First-principles data

Nb7Ni [R-3m] (-0.5% uniaxial strain along [11-20]) was studied in GFN1-xTB (tight binding), where its energy relative to the unstrained cell equals 0.088 meV/atom and its uniaxial stress, positive in tension equals -0.442 GPa.

Al2W2O7 [C2/m] (at 2.5 GPa) was studied in r2SCAN+SOC, where its volume equals 11 Å³ per atom.